[r2SCAN] amorphous indium gallium zinc oxide with an atomic ratio of In:Ga:Zn = 1:4:1, Ga atom (neighbours O at 1.82, 1.82 and 1.91 Å; nearest metal Ga at 3.13 Å; 1.73 Å from the defect) with the most spin in its sphere at an O vacancy (charge +1; the missing O was bonded to 3 Ga; nearest metals Ga at 1.7 Å, Ga at 2.0 Å, Ga at 2.1 Å, Ga at 2.8 Å and Ga at 3.4 Å) (remark: a learned potential made the glass; this form is never the stable one in HSE06): net s spin on the atom (in its PAW sphere) = 0.104 electrons, net p spin on the atom (in its PAW sphere) = 0.117 electrons, net d spin on the atom (in its PAW sphere) = 0.006 electrons
[HSE06 on r2SCAN geometries] a-InGaZnO4 obtained at a quenching rate of 3 K ps⁻¹, H atom (neighbours In at 1.81 Å (which has 5 O), Zn at 1.81 Å (4 O); nearest O at 2.63 and 2.86 Å) at an O vacancy holding one H (charge 0; as H on metal; the missing O was bonded to 1 In, 1 Ga and 1 Zn; nearest metals Zn at 1.7 Å, In at 2.0 Å, Ga at 2.4 Å, Ga at 3.4 Å and Ga at 3.6 Å) (remark: a learned potential made the glass; this form is never the stable one in HSE06): net s spin on the atom (in its PAW sphere) = 0.001 electrons